DFT results

Compound	Space group	Method	Result
CH4CsN3	#62	HSE06	computed minimum direct band gap 5.58 eV; computed SOC-corrected band gap 5.53 eV
NaMgIrO4	Imma	r2SCAN	computed minimum direct band gap 0.95 eV; computed SOC-corrected band gap 0.57 eV
K2CeSb2S6	C2/m	r²SCAN+rVV10	computed minimum direct band gap 0.63 eV; computed SOC-corrected band gap 0.54 eV
Ba3Sn2MoO9	C2/m	HSE06	computed minimum direct band gap 1.76 eV
NH4B11O16(OH)2	#15	r²SCAN+rVV10	computed minimum direct band gap 6.39 eV
Rb2CaSnO4	#82	HSE06	computed minimum direct band gap 4.32 eV; computed SOC-corrected band gap 4.31 eV; computed direct band gap with SOC 4.31 eV
Cu2TcI6	R-3	r²SCAN+rVV10	computed minimum direct band gap 0.50 eV; computed SOC-corrected band gap 0.26 eV
RbCeTa2O7	#123	HSE06	computed minimum direct band gap 2.81 eV
Ba3InCmS6	#167	HSE06	computed minimum direct band gap 3.48 eV; computed SOC-corrected band gap 3.33 eV
Sr2CdTcO6	P-1	HSE06	computed minimum direct band gap 1.25 eV
C11H7NO6	#2	HSE06	computed minimum direct band gap 2.97 eV; computed SOC-corrected band gap 2.93 eV
YAsO4	#14	HSE06	computed minimum direct band gap 6.15 eV; computed SOC-corrected band gap 6.13 eV